Calculated properties

Q: What does PBEsol give for InCuO [Cmme]?
A: The unit-cell parameter a is 5.920 Å, the cell parameter along the b axis is 8.451 Å, the c-axis lattice parameter is 4.106 Å, the mass per unit volume is 6.285 g/cm^3 and the average nearest-neighbor distance ⟨d<sub>NN</sub>⟩ is 1.988 Å.

Task: estimate the PBE result for CrFeAlSb [P21] (-2% uniaxial strain along [001]).
Answer: unit-cell parameter a 4.953 Å, cell parameter along the b axis 5.079 Å, c-axis lattice parameter 4.846 Å, mass per unit volume 6.990 g/cm^3, average nearest-neighbor distance ⟨d<sub>NN</sub>⟩ 2.540 Å and d<sub>min</sub>(Cr–first shell) 2.596 Å

Q: What does r2SCAN give for SnInCuO<sub>4</sub> [No. 26] (at 7.5 GPa)?
A: The unit-cell parameter a is 3.155 Å, the cell parameter along the b axis is 9.457 Å, the c-axis lattice parameter is 5.348 Å, the mass per unit volume is 7.514 g/cm^3, the average nearest-neighbor distance ⟨d<sub>NN</sub>⟩ is 2.086 Å and the d<sub>min</sub>(Cu–first shell) is 2.131 Å.

Task: estimate the PBEsol result for Ni<sub>2</sub>PtFe<sub>2</sub> [No. 8] (+1.5% equibiaxial strain in (001)).
Answer: unit-cell parameter a 8.548 Å, cell parameter along the b axis 2.643 Å, c-axis lattice parameter 6.266 Å, mass per unit volume 11.79 g/cm^3, average nearest-neighbor distance ⟨d<sub>NN</sub>⟩ 2.477 Å and d<sub>min</sub>(Ni–first shell) 2.439 Å

Task: estimate the PBEsol result for Ir<sub>6</sub>MoTi<sub>5</sub> [No. 6] (-1.5% equibiaxial strain in (010)).
Answer: unit-cell parameter a 5.326 Å, cell parameter along the b axis 4.490 Å, c-axis lattice parameter 7.309 Å, mass per unit volume 14.27 g/cm^3, average nearest-neighbor distance ⟨d<sub>NN</sub>⟩ 2.581 Å and d<sub>min</sub>(Mo–first shell) 2.584 Å

Task: estimate the PBE result for GeSiO<sub>4</sub> [No. 65] (+1.5% equibiaxial strain in (001)).
Answer: unit-cell parameter a 6.236 Å, cell parameter along the b axis 6.300 Å, c-axis lattice parameter 2.786 Å, mass per unit volume 4.997 g/cm^3, average nearest-neighbor distance ⟨d<sub>NN</sub>⟩ 1.839 Å and d<sub>min</sub>(O–first shell) 1.811 Å

In the lab, unstrained BiAlO3 (perovskite, R3c) shows a density of 8.201 g/cm³ (from unit-cell volume).
Task: estimate the r2SCAN result for BiAlO3 [R3m] (+1.5% biaxial strain in the (0001) plane).
Answer: unit-cell parameter a 5.450 Å, c-axis lattice parameter 6.695 Å, mass per unit volume 8.215 g/cm^3, average nearest-neighbor distance ⟨d<sub>NN</sub>⟩ 1.949 Å, d<sub>min</sub>(O–first shell) 1.875 Å and out-of-plane strain normal to (0001) -0.338 %

Q: What does PBE give for Hf3V2Ga3 [P63/mcm]?
A: The unit-cell parameter a is 7.781 Å and the c-axis lattice parameter is 5.254 Å.

Q: What does PBE give for WSiC<sub>2</sub> [No. 156]?
A: The unit-cell parameter a is 3.115 Å, the c-axis lattice parameter is 11.15 Å, the mass per unit volume is 8.362 g/cm^3, the average nearest-neighbor distance ⟨d<sub>NN</sub>⟩ is 1.947 Å, the d<sub>min</sub>(W–first shell) is 2.018 Å and the maximum first-shell bond length around tungsten is 2.120 Å.

Task: estimate the LDA result for Mg2TiGeO6 [R3] (-0.5% uniaxial strain along [0001]).
Answer: unit-cell parameter a 4.978 Å, c-axis lattice parameter 13.54 Å, mass per unit volume 4.544 g/cm^3, average nearest-neighbor distance ⟨d<sub>NN</sub>⟩ 1.888 Å, d<sub>min</sub>(Mg–first shell) 2.013 Å and maximum first-shell bond length around magnesium 2.142 Å

Q: What does PBE give for NbKH<sub>3</sub> [No. 221] (-1% equibiaxial strain in (111))?
A: The unit-cell parameter a is 3.964 Å, the mass per unit volume is 3.599 g/cm^3, the average nearest-neighbor distance ⟨d<sub>NN</sub>⟩ is 2.144 Å, the d<sub>min</sub>(H–first shell) is 1.982 Å, the maximum first-shell bond length around hydrogen is 1.982 Å and the out-of-plane strain normal to (111) is 0.534 %.

Q: What does PBE+D3(BJ) give for NaSbBr<sub>2</sub>Cl<sub>2</sub> [No. 6] (+2% equibiaxial strain in (100))?
A: The unit-cell parameter a is 6.472 Å, the cell parameter along the b axis is 4.141 Å, the c-axis lattice parameter is 7.300 Å, the mass per unit volume is 3.445 g/cm^3, the average nearest-neighbor distance ⟨d<sub>NN</sub>⟩ is 2.737 Å and the d<sub>min</sub>(Cl–first shell) is 2.646 Å.

Task: estimate the PBE result for Mg8Mn2Zn3C4 [Cmmm].
Answer: unit-cell parameter a 9.648 Å, cell parameter along the b axis 15.58 Å and c-axis lattice parameter 3.221 Å

Task: estimate the PBE result for Ge<sub>3</sub>Si<sub>3</sub>N<sub>8</sub> [No. 166].
Answer: unit-cell parameter a 5.704 Å, c-axis lattice parameter 13.96 Å, mass per unit volume 5.244 g/cm^3, average nearest-neighbor distance ⟨d<sub>NN</sub>⟩ 1.853 Å, d<sub>min</sub>(N–first shell) 1.791 Å and maximum first-shell bond length around nitrogen 2.003 Å

Task: estimate the PBEsol result for GaInP<sub>2</sub> [No. 156].
Answer: unit-cell parameter a 3.987 Å, c-axis lattice parameter 13.19 Å, mass per unit volume 4.507 g/cm^3, average nearest-neighbor distance ⟨d<sub>NN</sub>⟩ 2.419 Å, d<sub>min</sub>(In–first shell) 2.492 Å and maximum first-shell bond length around indium 2.545 Å

Q: What does PBE give for ZnNi<sub>4</sub> [No. 166] (uniaxial [0001] strain of -2.4%)?
A: The unit-cell parameter a is 2.555 Å, the c-axis lattice parameter is 29.83 Å, the mass per unit volume is 8.867 g/cm^3, the average nearest-neighbor distance ⟨d<sub>NN</sub>⟩ is 2.465 Å, the d<sub>min</sub>(Zn–first shell) is 2.509 Å and the maximum first-shell bond length around zinc is 2.555 Å.